Computed values

With r2SCAN+U, we obtain for Rb3Ca2PuO6 [C2/m] a NN Pu–O separation of 2.17 Å, a NN Ca–O separation of 2.40 Å and a NN Rb–O separation of 2.84 Å.

With r2SCAN+U+rVV10, we obtain for RbCdCo2Br8 [R-3] a NN Co–Br separation of 2.37 Å, a NN Cd–Br separation of 2.76 Å and a NN Rb–Br separation of 3.72 Å.

Calculations on Ga3PdRu2 [Cmmm] with r2SCAN yield a NN Ru–Ga separation of 2.56 Å and a NN Pd–Ga separation of 2.60 Å.

Calculations on Sn2Au2Pd [C2/c] with r2SCAN yield a NN Au–Sn separation of 2.80 Å and a NN Pd–Sn separation of 2.82 Å.

With r2SCAN, we obtain for K4P2S6·4H2O [P21/c] a NN H–O separation of 0.97 Å, a NN P–S separation of 2.02 Å and a NN K–O separation of 2.76 Å.

With r2SCAN, we obtain for CuDy3GeSe7 [P63] a NN Cu–Se separation of 2.34 Å, a NN Ge–Se separation of 2.34 Å and a NN Dy–Se separation of 2.84 Å.

Calculations on Y2ScPt7P3 [I-4m2] with r2SCAN yield a NN Pt–P separation of 2.31 Å, a d_NN(Pt–Pt) of 2.85 Å, a NN Sc–Pt separation of 2.85 Å and a NN Y–P separation of 3.01 Å.

Calculations on GaPdBaGe2 [I-4m2] with r2SCAN yield a NN Ga–Ge separation of 2.61 Å, a NN Pd–Ge separation of 2.61 Å and a NN Ba–Ge separation of 3.43 Å.

With r2SCAN, we obtain for SnPd4Mg2Sb [R-3m] a NN Mg–Pd separation of 2.77 Å, a NN Pd–Sn separation of 2.79 Å and a NN Pd–Sb separation of 2.80 Å.

Calculations on OsKF6 [R-3] with r2SCAN yield a NN Os–F separation of 1.89 Å and a NN K–F separation of 2.85 Å.

With r2SCAN+U, we obtain for NiAu2AlO6 [C2/c] a NN Ni–O separation of 1.85 Å, a NN Al–O separation of 1.90 Å and a NN Au–O separation of 1.97 Å.

Calculations on Pt2Ca6O [P21/c] with r2SCAN yield a NN Ca–O separation of 2.37 Å and a NN Ca–Pt separation of 2.85 Å.

With r2SCAN, we obtain for Pd5IrTi2 [Pbam] a NN Ti–Ir separation of 2.66 Å, a NN Ti–Pd separation of 2.69 Å and a d_NN(Pd–Pd) of 2.73 Å.

With r2SCAN, we obtain for FeUAs2 [P4/nmm] a NN Fe–As separation of 2.52 Å, a d_NN(As–As) of 2.80 Å and a NN U–As separation of 2.97 Å.

Calculations on Al4Pd3Sr2Si [P-4m2] with r2SCAN yield a NN Pd–Al separation of 2.55 Å, a NN Al–Si separation of 2.58 Å and a NN Sr–Al separation of 3.31 Å.

Calculations on ZnSeO4 [Pnma] with r2SCAN yield a NN Se–O separation of 1.64 Å and a NN Zn–O separation of 1.97 Å.

With r2SCAN, we obtain for Y2Ni4AuAs3 [P-4m2] a NN Ni–As separation of 2.26 Å, a NN Ni–Au separation of 2.46 Å and a NN Y–As separation of 3.09 Å.

With r2SCAN+rVV10, we obtain for HgMg2Rb3Cl9 [P-3m1] a NN Mg–Cl separation of 2.48 Å, a NN Hg–Cl separation of 2.63 Å and a NN Rb–Cl separation of 3.56 Å.

Calculations on InY6Si2Te3 [C2/m] with r2SCAN+rVV10 yield a NN Y–Si separation of 2.88 Å, a NN Y–In separation of 3.04 Å and a NN Y–Te separation of 3.04 Å.

With r2SCAN, we obtain for Sc5As2P2 [Cmce] a NN Sc–P separation of 2.66 Å and a NN Sc–As separation of 2.69 Å.

Calculations on AgAu5 [P-62m] with r2SCAN yield a NN Ag–Au separation of 2.89 Å and a d_NN(Au–Au) of 2.89 Å.

With r2SCAN, we obtain for Ga3Pd4La2Sb [P-4m2] a NN Pd–Ga separation of 2.49 Å, a NN Pd–Sb separation of 2.64 Å and a NN La–Pd separation of 3.33 Å.

Calculations on In4Pt4Sr3 [Immm] with r2SCAN yield a NN Pt–In separation of 2.74 Å and a NN Sr–Pt separation of 3.21 Å.

With r2SCAN, we obtain for Ga2PdRh3 [Pmc21] a NN Rh–Ga separation of 2.51 Å and a NN Pd–Ga separation of 2.57 Å.